DFT results

Calculations on Ir3Au (space group R-3m, rhombohedral) (under biaxial strain of +2% in the (0001) plane, other dimensions fixed) with SevenNet-0 (machine-learned potential) yield a lowest optical phonon frequency at Γ (imaginary shown as negative) of 31.54 cm-1. Calculations on WMoIrPt (space group Pmmm, orthorhombic) with optPBE-vdW yield a lowest optical phonon frequency at Γ (imaginary shown as negative) of 81.83 cm-1. Calculations on Bi4Te3O4 (space group Amm2, orthorhombic) (same cell size and shape as Bi4Se3O4) with DFT (r2SCAN) yield a lowest optical phonon frequency at Γ (imaginary shown as negative) of 15.12 cm-1. With DFT (PBEsol), we obtain for MnP-type NiGe (ε_biax = -3% in the (001) plane) a lowest optical phonon frequency at Γ (imaginary shown as negative) of 104.7 cm-1. Calculations on SrYGa (space group I4/mmm, tetragonal) with hybrid DFT (HSE06) yield a lowest optical phonon frequency at Γ (imaginary shown as negative) of 54.44 cm-1. Calculations on CaCdZn3Se5 (space group Imm2, orthorhombic) with DFT (PBEsol) yield a lowest optical phonon frequency at Γ (imaginary shown as negative) of 19.83 cm-1. With PBEsol+D3(BJ), we obtain for AuCN (space group R3m, rhombohedral) (remark: doubtful: it relaxed to a cell whose proportions differ from the given one's by over 8%) a lowest optical phonon frequency at Γ (imaginary shown as negative) of 235.1 cm-1. Calculations on Mg6GeO8 (space group Fm-3m) with DFT (r2SCAN) yield a lowest optical phonon frequency at Γ (imaginary shown as negative) of 211.4 cm-1, a lattice thermal conductivity at 300 K, averaged over x, y and z of 15.35 W/(m·K) and an isotropic average of the lattice thermal conductivity tensor at 300 K in the absence of isotopic disorder of 15.80 W/(m·K). With PET-OMAD-S (machine-learned potential), we obtain for Ga2Al3P4As (space group Imm2) (at 8 GPa) a lowest optical phonon frequency at Γ (imaginary shown as negative) of 63.20 cm-1. Calculations on Co2AlSi2 (space group P-3m1) (+3% biaxial strain in the (0001) plane) with DFT (r2SCAN) yield a lowest optical phonon frequency at Γ (imaginary shown as negative) of 195.0 cm-1. With DFT (r2SCAN), we obtain for HfTaO4 (space group I41md) a lowest optical phonon frequency at Γ (imaginary shown as negative) of -56.97 cm-1. With hybrid DFT (HSE06), we obtain for In3AlAs3Sb (space group Pmm2, orthorhombic) (at 1.5 gigapascals) a lowest optical phonon frequency at Γ (imaginary shown as negative) of 42.14 cm-1. With PET-OMat-S (machine-learned potential), we obtain for LaCoZn (space group P-6m2, hexagonal) (same cell size and shape as LaIrZn) a lowest optical phonon frequency at Γ (imaginary shown as negative) of 79.56 cm-1. Calculations on HfNiGa (space group I4mm) with DFT (r2SCAN) yield a lowest optical phonon frequency at Γ (imaginary shown as negative) of 123.9 cm-1, a phonon contribution to the basal-plane electrical resistivity at 300 K of 52.57 micro-ohm cm, a phonon contribution to the c-axis resistivity at 300 K of 53.54 micro-ohm cm, an electron-phonon coupling parameter of 1.101 and an average distance an electron travels between collisions at 300 K of 2.224 nm. Calculations on CuSc4AlTe8 (space group P-42m) with HSEsol yield a lowest optical phonon frequency at Γ (imaginary shown as negative) of 12.62 cm-1. Experiment gives unstrained Ga2O3 (β, C2/m) a thermal conductivity of 21 W/(m K). Calculations on beta-Ga2O3 (ε_biax = -1.5% in the (001) plane) with DFT (PBEsol) yield a lowest optical phonon frequency at Γ (imaginary shown as negative) of 105.4 cm-1, a lattice thermal conductivity at 300 K, averaged over x, y and z of 18.35 W/(m·K) and an isotropic average of the lattice thermal conductivity tensor at 300 K in the absence of isotopic disorder of 18.55 W/(m·K). With HISS, we obtain for MgTi2W (space group P4/mmm, tetragonal) a lowest optical phonon frequency at Γ (imaginary shown as negative) of 148.8 cm-1. With rVV10, we obtain for CTe2 (space group Pa-3, cubic) a lowest optical phonon frequency at Γ (imaginary shown as negative) of 19.24 cm-1. Calculations on Sc3In3Ga2N8 (space group P2/m) with DFT (r2SCAN) yield a lowest optical phonon frequency at Γ (imaginary shown as negative) of 71.83 cm-1, a one-third of the trace of the high-frequency dielectric tensor of 8.457 and a direction-averaged n(0) of 2.908. With hybrid DFT (HSE06), we obtain for ZrCuAg2 (space group I4/mmm, tetragonal) a lowest optical phonon frequency at Γ (imaginary shown as negative) of 110.9 cm-1. Calculations on Ca3AsBr3 (space group Pm-3m, cubic) with DFT (PBEsol) yield a lowest optical phonon frequency at Γ (imaginary shown as negative) of 38.14 cm-1, a lattice thermal conductivity at 300 K, averaged over x, y and z of 2.149 W/(m·K) and an isotropic average of the lattice thermal conductivity tensor at 300 K in the absence of isotopic disorder of 2.169 W/(m·K). With hybrid DFT (HSE06), we obtain for Lu3GeSe2 (space group Immm, orthorhombic) (same cell size and shape as Sc3GeSe2) a lowest optical phonon frequency at Γ (imaginary shown as negative) of 75.39 cm-1. With DFT (PBEsol), we obtain for Lu2ZrO5 (space group C2/c, monoclinic) a lowest optical phonon frequency at Γ (imaginary shown as negative) of 84.01 cm-1, a one-third of the trace of the high-frequency dielectric tensor of 4.441 and a direction-averaged n(0) of 2.107. With DFT (LDA), we obtain for VPdSb (space group F-43m) (at 2.5 GPa) a lowest optical phonon frequency at Γ (imaginary shown as negative) of 179.9 cm-1.